Simulation summary

With RPBE//rev-vdW-DF2, we obtain for the reaction CpH* → (Cp)* + H* on Ir(111) (remark: not checked against measurements) a ΔE of reaction with adsorbates at infinite separation of -0.26 eV.
Calculations on the reaction CH3C(CH)CH2* → CH3C(C)CH2* + H* on Al-terminated Al3Ta(110) with rev-vdW-DF2 (remark: not checked against measurements) yield a ΔE of reaction with adsorbates at infinite separation of 0.35 eV.
With RPBE//r2SCAN+rVV10, we obtain for the etch step (*Si)SiF3 + F(g) → *Si• + SiF4(g) (F• breaking the last Si-Si back bond; once the site has reacted with 2 F2; Ge in place of one of the site's Si neighbours) on Si(100)-(2×1) surface with every surface dimer terminated by one F per atom (1.18 nm² cell) (remark: not checked against measurements; its electronic state is in doubt) a reaction energy from the separated reactants to the adsorbed products, before desorption of -4.73 eV and an energy to desorb the gaseous product of -0.27 eV.
Calculations on RhCl(PF3)2* + Al(CH3)2* → Al(CH3)2Cl* + Rh(PF3)2* on RhAl(110) (Al/Rh termination) with RPBE//rev-vdW-DF2 (remark: this method puts whole depositions too far uphill) yield a ΔE of reaction with adsorbates at infinite separation of -0.97 eV.
With RPBE//rev-vdW-DF2, we obtain for splitting of Mo(CO)(NO)* into co-products Mo(CO)* and NO* on the (110) face of molybdenum (remark: this method puts whole depositions too far uphill) a ΔE of reaction with adsorbates at infinite separation of 0.39 eV.
Calculations on the reaction B-C + HF → B-F + H-C of one molecule with one B-C bond in a-SiBCN containing 8 at.% H (Si28B24N54C8H10 cell) (at one 1.78 Å bond picked as typical, with the attacked B bonded to 3 N and 1 C, and the leaving C to 3 B and 1 Si at angles of 81°, 94° and 122° to the bond) with r2SCAN+rVV10 (remark: this method missed its lab check on reaction energies; the glass is a bond-switching model; this glass's gap and easiest reactions may be those of defects; the molecule splits at another bond first) yield a product-state energy with the free molecule plus empty glass as the zero of energy (negative = more stable) of -0.15 eV.
With RPBE//rev-vdW-DF2, we obtain for the reaction CH2C(OH)CHCO* → CH2C(O)CHCO* + H* on Rh(111) (remark: not checked against measurements) a ΔE of reaction with adsorbates at infinite separation of -0.15 eV.
Calculations on the elementary step *Al(N(CH3)2)(Me-amd) → *Al(N(CH3)2) + *Me-amd on the Al/Ni termination of NiAl(110) (Me-amd: N,N'-dimethylacetamidinate) with RPBE//rev-vdW-DF2 (remark: this method puts whole depositions too far uphill) yield a ΔE of reaction with adsorbates at infinite separation of 0.80 eV.
With rev-vdW-DF2//r2SCAN+rVV10, we obtain for the etch step *RuOF2 + *F → RuOF3(g) (the Ru is an adatom, and takes F from the terrace) on (0001) surface of ruthenium carrying 1.0 F per nm² on the terrace (1.01 nm² cell) (remark: not checked against measurements) a surface reaction energy before product desorption of 0.53 eV and a reaction energy to the adsorbed product in its most stable configuration found of 0.25 eV.
With r2SCAN+rVV10, we obtain for the reaction [C2H3O2]* + AlMe3 → Me* + [C2H3O2]AlMe2 (AlMe3 = trimethylaluminium) at a full inhibitor layer of acetic acid (bound by AcOH + OH* → C2H3O2* + H2O; 3.4 per nm²), less one molecule per cell, on amorphous SiO2 with 4.1×10¹⁴ OH/cm² (1.45 nm² cell) (remark: not checked against measurements; one patch of a glass that a learned potential made; the slab has a lower form) a final-state energy with products adsorbed, relative to reactants at infinite separation of -1.59 eV and an energy of the separated products relative to the separated reactants of -1.13 eV.
With optB88-vdW//rev-vdW-DF2, we obtain for the reaction Mo(NH)* → Mo* + NH* on Mo/N-terminated β-Mo2N(001) (remark: this method puts whole depositions too far uphill; the program warned about an electronic state) a ΔE of reaction with adsorbates at infinite separation of 0.08 eV.
Calculations on the reaction between the adsorbates Ti(N(CH3)2)2Cl2 and Al(C2H5)2 that leaves Ti(N(CH3)2)2Cl and Al(C2H5)2Cl bound to the aluminum-terminated (110) face of Al3Ti with optB88-vdW//rev-vdW-DF2 (remark: this method puts whole depositions too far uphill) yield a ΔE of reaction with adsorbates at infinite separation of 0.12 eV.